N on O's site next to N on O's site in monoclinic HfO2 [P21/c] (on the O site with 3 Hf neighbours at a mean 2.08 Å and the O site with 3 Hf neighbours at a mean 2.08 Å, net spin 1 μB at charge +3 and 2 μB at charge +2, in a metastable form at charge +2) was studied in HISS (remark: it has rearranged away from the named sites; such values missed their lab check), where its Franck–Condon energy EFC in final charge state +3, from the ground-state geometry of initial charge state +2 equals 1.64 eV, its SHR in charge state +3, from the geometry of charge state +2 equals 45, its effective phonon energy at charge +3, +3/+2 configuration coordinate equals 33 meV, its Franck–Condon energy EFC in final charge state +2, from the ground-state geometry of initial charge state +3 equals 1.55 eV, its SHR in charge state +2, from the geometry of charge state +3 equals 36 and its effective phonon energy at charge +2, +3/+2 configuration coordinate equals 39 meV.
Within RPBE//r2SCAN+rVV10, the reaction O(surface) + 2 HF(g) → 2 F(surface) + H2O(g) on SnO₂(110) (rutile, initially clean) following 1:2 O-to-F exchange of 0.8 O/nm² (1.29 nm² cell) (remark: not checked against measurements; sensitive to the slab's thickness) is found to have a mean ΔE_rxn from zero up to this coverage of -1.51 eV.
The reaction SiH2(NHtBu)2 → SiH2(NHtBu)* + NHtBu* (dissociative adsorption) on bare α-Al2O3(0001) (1.37 nm² cell) was studied in HSE06-D3(BJ)//r2SCAN+rVV10 (remark: r2SCAN+rVV10 missed its lab check on barriers; other bonds change too), where its reverse barrier equals 1.00 eV.
The band of the O-H stretch of OH bonded to Mo and two Zr (one mode per cell) at the reacting site after the step O-H* + MoO2Cl2 → O-MoO2Cl* + HCl on hydroxylated m-ZrO₂(001) with 7.5 bridging OH/nm² (1.1 nm² cell) was studied in PBEsol (remark: such values missed their lab check in r2SCAN+rVV10; the product may have lower forms), where its harmonic frequency equals 3640 cm⁻¹.
Within HSE06, substitutional vanadium on the hafnium site in HfSiO₄ [I4₁/amd] (charge -2, spin 3/2, about C2v symmetry, nucleus: O with 1 Si at 1.60 Å, 1 Hf at 2.16 Å and 1 V at 2.22 Å, 2.22 Å from the atom with the most spin, mean of 2 alike) is found to have a Fermi contact hyperfine coupling a_iso of ¹⁷O of -5.79 MHz, an anisotropic part b of the ¹⁷O hyperfine interaction (A∥ = a_iso + 2b) of -0.60 MHz, a ¹⁷O quadrupole coupling constant of -2.78 MHz, a quadrupole asymmetry parameter of 0.78, a net spin within the atom's Voronoi cell of 0.028 electrons and a net s-electron spin within the atom's projector augmented-wave sphere of 0.002 electrons.
Within r2SCAN, interstitial molecular O₂ in amorphous In-Ga-Zn-O with In:Ga:Zn of 3:1:1 (charge -2, as a peroxide ion, with O bonded to In at 2.22 Å, and O bonded to Ga at 1.95 Å, In at 2.20 Å, In at 2.25 Å) (remark: a learned potential made the glass) is found to have an O–O bond length of 1.485 Å, a wavenumber of the highest harmonic normal mode of the defect in a frozen host of 832 cm⁻¹ and a ⟨q_Bader⟩ of those O atoms of -0.70 e.
Bromine trapped by the tantalum vacancy in Ta₂N [P-31m] (Br next to 7 Ta and 4 N, including the vacancy's formation, Br taken from Br2 gas, removed Ta referred to the pure element) was studied in r2SCAN (remark: not checked against measurements), where its energy of solution ΔE_sol (ZPE not included) equals 4.25 eV and its dissolution energy including zero-point vibrational energy equals 4.28 eV.
A surface Mo atom (bonded to 10 Mo, and to 2 C of the adsorbate; level with the adsorbate-free surface's top heavy atom) beside intact adsorbed CoCp2 on bare Mo(110) surface (coverage 0.89 per nm²) was studied in PBEsol ΔSCF on r2SCAN+rVV10 geometries (remark: its lab check passed, but had no case like this; partly dissociated, with a bond stretched by over 18%), where its Mo 3d5/2 core-level binding energy (CLBE, Fermi-level reference, aligned to one measured peak) equals 227.75 eV and its binding energy offset of the molybdenum 3d5/2 photoemission peak from the substrate's own peak equals -0.15 eV.
the aqueous conversion of [WO₄]²⁻ to [WO₃(C₆H₄NO₂)(OH)]²⁻ by uptake of one neutral C₆H₅NO₂ molecule (ligand, in any protonation state: picolinate) was studied in ωB97M-V/C-PCM//B3LYP-D4 with no outer waters (remark: not checked against measurements, and ωB97M-V/SMD's mean absolute error on binding constants is 9.3 log units), where its log10 equilibrium constant (25 °C) equals 4.4.
A surface C atom (bonded to 3 H, and to C of the adsorbate; 1.2 Å above the adsorbate-free surface's top heavy atom) beside reacted acetone (turned into C4H9O (with CH3 from the slab, on Si)) on amorphous SiO₂ terminated with 2.1 OSiMe3 and 2.1 OH per nm² (coverage 0.69 per nm²) was studied in HSE06 ΔSCF on r2SCAN+rVV10 geometries (remark: its lab check passed, but had no case like this; one small patch, and a learned potential made the glass; the surface is metastable, as it has a lower form; other products may be lower), where its C 1s binding energy (referenced to the vacuum level of the adsorbate-free surface, calibrated to one measured line) equals 289.52 eV.
Within PBE0-D3(BJ) on r2SCAN+rVV10 geometries, one He atom in a-GeSe₂ (at one cell's bottleneck, centred 2.58 Å from the nearest atom of the undisturbed glass, closest contact He to Se 2.72 Å) (remark: not checked against measurements; a learned potential made the glass) is found to have a permeation energy barrier ΔE_perm (top of the easiest pathway through the glass, with the free gas as zero) of 0.25 eV and a migration energy Em (deepest site to the peak of the lowest-barrier path across the glass) of 0.29 eV.
a silicon vacancy with 2 added hydrogen atoms near the interface of Si₄O₅N₂ on silicon(001) (1.0 Å into the Si from interface 1) was studied in HISS (remark: one site in one model; its rebonding leaves an atom further out short of a bond; not checked against measurements), where its E_bind(2 H) referenced to free atoms, positive for binding, q = +2 for both initial and final states equals 5.97 eV.
Within r2SCAN+rVV10, antipolar orthorhombic (Pbca) ZrO2 with Tb on 12.5% of the cation sites and compensating vacancies on 3.12% of the O sites (stress-free, one quasi-random Zr28Tb4O62 cell) is found to have an average Bader charge of Tb of 2.21 e, an average Bader charge of Zr of 2.68 e and an average Bader charge of O of -1.35 e.
Within LAK ΔSCF on r2SCAN geometries, an O atom (bonded to 3 Zr at 2.10 to 2.17 Å; 3.0 Å into the amorphous ZrO2 from the electrode's outer plane) in a stack of a-ZrO₂ between platinum (111) contacts (remark: atoms' shifts narrowly missed their lab check; one small model of the interface; the shift's zero is unsure by a few tenths of an eV) is found to have an EB − ⟨EB⟩ for O 1s (average taken in amorphous ZrO₂, 3–5.5 Å from the metal) of 0.24 eV.
Within r2SCAN, the N_{O}–N_{O} complex in anatase (TiO₂) (charge +2, Ci but nearly C2h symmetry, local vibrational mode: the only one, mainly a stretch of N-N) (remark: its lab check passed, but had no case like this) is found to have a Δω_harm (¹⁴N → ¹⁵N at both defect N sites) of -52.8 cm⁻¹.
Within PBEsol, Ni [Fm-3m] (in tension along [100], other stresses relaxed) (remark: past the first instability in PBEsol) is found to have a bond length d of the most stretched Ni–Ni pair at a tensile strain of 45% of 2.985 Å.
Within HSE06 on r2SCAN geometries, a Ga atom (bonded to 5 O; 3.84 Å from the defect) at interstitial H (charge -1; as H on metal; nearest metals Ga at 1.6 Å, Ga at 2.5 Å, Ga at 3.0 Å, Ga at 3.2 Å and Ga at 3.3 Å) in amorphous Ga2O3 (remark: such values missed their lab check; a learned potential made the glass; usually not the lowest form at this charge; includes a lasting rearrangement of the glass) is found to have a C_Q(⁷¹Ga) of -9.7 MHz.
Within DD-r2SCAN + one-dimensional multiphonon theory with HSE06 coupling, the S_{O} defect in HfZrO₄ [Pc] (on the O site with 2 Hf + 2 Zr neighbours at a mean 2.19 Å, net spin 1 μB at charge +5 and 0 μB at charge +4, in a metastable form at charge +5) (remark: it has rearranged away from the named sites; one charge is never the lowest (negative U); an unsure charge correction; a lower structure may be missing; the host also self-traps holes; the repulsion is overstated; such values missed their lab check badly, and real capture can be far faster) is found to have a hole capture cross section by direct multiphonon emission at 300 K for the defect in charge state +4 of 1.3e-21 cm².
A surface Zn atom (bonded to 2 F and 2 O, and to Cl of the adsorbate; 1.2 Å below the adsorbate-free surface's top heavy atom) beside reacted AlCl3 (split into AlCl2 (on F and O) and Cl (on Zn)) on fluorinated ZnO(10-10) surface of wurtzite, 11.9 F per nm² (coverage 0.75 per nm²) was studied in HSE06 ΔSCF on r2SCAN+rVV10 geometries (remark: its lab check passed, but had no case like this; the surface is metastable, as it has a lower form; other products may be lower), where its binding energy offset of the zinc 2p3/2 photoemission peak from the substrate's own peak equals 0.45 eV.
The Ge_{Al} defect in rhombohedral LaAlO₃ was studied in r2SCAN, where its Bader charge of the Ge atom in charge state +1 equals 2.57 e.
Within PBEsol, the band of the antisymmetric Zn-O stretch of O bonded to Al and two Zn (mixed with the skeletal bend at Al bonded to two Cl and two O; one mode per cell) at the reacting site before the step O-AlCl2* + H2O → O-AlCl(OH)* + HCl (earlier: AlCl3 monomer binds at O-H and loses Cl as HCl) on amorphous InGaZnO4 with 6.9 OH per nm² (1.2 nm² cell) (remark: not checked against measurements; one small patch, and a learned potential made the glass; rough, from few k-points) is found to have an infrared band strength per cell, summed over the two in-plane axes of 190 km/mol.
Within HSE06, interstitial C near SiO₂ on the (0001)/(000-1) faces of 4H-SiC, model 3 (5.0 Å into the amorphous SiO2 from interface 2, the C face, (000-1), of 4H-SiC against SiO2, bonded to 1 O + 1 Si at charge +2, bonded to 1 O + 2 Si at charge -2) (remark: one site in one model; one charge is only metastable; includes a wider rearrangement of the stack; the defect moves or rebonds away from this site; this method missed its lab check; includes rebonding) is found to have a vertical transition level for charge -2 to -1 above the VBM of 4H-SiC of 2.80 eV, a relaxation energy after the vertical transition from charge -2 to -1 of 1.73 eV and a total mass-weighted displacement, -1/-2 of 7.7 amu^½ Å.
monoclinic (P21/c) Hf0.5Zr0.5O2 with Ba on 3.12% of the cation sites and compensating vacancies on 1.56% of the O sites (clamped to the polar phase's (001) plane at -3% biaxial strain, in its own lowest orientation, one quasi-random Zr16Hf15BaO63 cell) was studied in r2SCAN+rVV10 (remark: not checked against measurements), where its energy relative to the polar orthorhombic Pca2_1 film equals -16.2 meV per formula unit.
Within HSE06//r2SCAN+rVV10, the removal of one surface atom as SiF3(g) on 18.6 F/nm² adsorbed on the initially bare 4H-SiC (11-20) surface (1.07 nm² cell) (remark: not checked against measurements; a rebuilt layer, which a real surface needn't reach; an upper bound) is found to have an energy required for removal at the least strongly held site found, any ligands being taken from the surface of 3.08 eV.
A C atom (bonded to 3 H and N; C-N 1.45 Å; one of 6 alike) of intact adsorbed Hf(NMe2)4 on AlN(0001), with three F for every four top Al atoms (coverage 1.00 per nm²) was studied in r2SCAN on r2SCAN+rVV10 geometries (remark: the slab has an unscreened polarization field; partly dissociated, with a bond stretched by over 18%; a bond of the surface opens), where its Bader charge on C in the ground state equals 0.35 e, its QTAIM charge of C in the presence of the core hole, including the hole's charge equals -0.76 e, its ΔN_Bader of the adsorbate (core-hole state minus ground state, overestimates charge transfer) equals 0.13 and its initial-state ΔBE(C 1s) range across like atoms (max − min) equals 0.52 eV.
SiCl(CH₃)₃ + CF₃ → SiCl(CH₂)(CH₃)₂ + CHF₃ (abstraction, gas phase) was studied in PBE0-D3(BJ)//ωB97X-D3(BJ) (remark: the same calculation in ωB97M-V missed its lab check on activation energies), where its enthalpic barrier at 298 K from infinitely separated reactants along the doublet reaction path equals 27.5 kJ/mol.
Within r2SCAN, a free-standing (10-10) slab, 1.14 nm thick, of Cu₂Al₃ [P-3m1] (10 atomic layers, both faces Al-terminated) is found to have a density of states at the Fermi level of 0.283 states/(eV atom).
Within r2SCAN, an O atom (bonded to 1 Ga and 3 Zn; 3.31 Å from the defect) at an O vacancy (charge +2; the missing O was bonded to 4 Zn; nearest metals Zn at 2.1 Å, Zn at 2.4 Å, Zn at 2.5 Å, Zn at 2.5 Å and Zn at 3.0 Å) in amorphous gallium zinc oxide with an atomic Ga:Zn ratio of 1:5 (remark: not checked against measurements; a learned potential made the glass; without the cell's charged background, about 0.2 eV higher per unit of positive charge; with the core hole its sign may differ) is found to have an initial-state ΔBE(O 1s) vs. the O mean in the defect-free film of 0.28 eV and an O 1s binding energy shift in the initial-state approximation, relative to the same atom without the defect of 0.14 eV.
The reaction Co* + N2H4(g) → Co(N2H4)* at the added Co atom (originally bonded to 4 Cl) on CoCl₂(10-14) with one added CoCl₂ unit (1.49 nm² cell) was studied in r2SCAN+rVV10 (remark: not checked against measurements), where its reaction energy of the ligand's uptake equals -2.14 eV.
An O atom (bonded to 2 Si at 1.62 to 1.69 Å with an angle of 140°; 3.4 Å from the defect's centre; 1.0 Å into the amorphous SiO2 from the Si/SiO2 interface at the channel's upper face) at a Si dangling bond (backed by three Si) (charge -1; 0.2 Å into the Si from the Si/SiO2 interface at the channel's upper face) in a stack of ZrO2/SiO2 on Si(001) was studied in PBEsol ΔSCF on HSE06 geometries (remark: atoms' shifts narrowly missed their lab check; one small model of the interface), where its ΔEB(O 1s) relative to the average inside the defect-free amorphous SiO₂ on the upper channel surface equals -1.07 eV, its ΔEIS(O 1s) relative to the mean line in defect-free amorphous SiO₂ on the channel's upper face equals -0.35 eV and its final-state effect on the O 1s core-level shift relative to the mean O 1s line of pristine amorphous SiO₂ on the channel's upper face equals -0.72 eV.
Within HSE06, In on Al's site near the interface of Al2O3 on As-terminated In0.5Ga0.5As(001) (0.4 Å into the amorphous Al2O3 from interface 1, the upper As-terminated (001) face of In0.5Ga0.5As against Al2O3, at a site bonded to 4 O) (remark: one site in one model; one charge is only metastable; the glass itself may hold the carrier; includes a wider rearrangement of the stack; not converged with the cell's size; this method missed its lab check; includes rebonding) is found to have a total mass-weighted displacement, 0/-1 of 14.5 amu^½ Å.
The La_{Bi} defect in rhombohedral Bi₂Te₃ was studied in r2SCAN+rVV10 with HSE06 band edges (remark: this method missed its lab check), where its only stable charge state q equals 0.00 e.